formula & case & method & remark & result \\
\hline
amorphous Ga-Zn oxide (Ga:Zn = 2:1) & Ga atom (bonded to 4 O and 1 H; to 4 O without the defect; 1.76 Å from the defect) at an O vacancy with one H 2.8 Å away (charge -1; as H on metal; the missing O was bonded to 2 Ga and 1 Zn; the metals nearest to the vacant site are Ga at 1.5 Å, Ga at 1.5 Å, Zn at 2.6 Å, Ga at 3.5 Å and Zn at 3.5 Å) & HSE06 on r2SCAN geometries & such values missed their lab check; a learned potential made the glass; metals trap two of the electrons & C_Q(⁷¹Ga) 17.8 MHz \\
amorphous indium gallium zinc oxide with an atomic ratio of In:Ga:Zn = 1:1:2 & O atom (bonded to 2 In and 2 Ga; 3.94 Å from the defect) at an O vacancy with one H 2.1 Å away (charge -1; as H on metal; the missing O was bonded to 1 Ga and 3 Zn; the metals nearest to the vacant site are Ga at 1.5 Å, Zn at 1.7 Å, Zn at 1.8 Å, Zn at 2.0 Å and Zn at 3.3 Å) & HSE06 on r2SCAN geometries & such values missed their lab check; a learned potential made the glass; it may ionize in a larger cell; metals trap two of the electrons, and in HSE06 such forms are almost never as stable as charge +1; the sign means little, as η is near 1 & ¹⁷O quadrupole coupling constant (C_Q) -3.02 MHz \\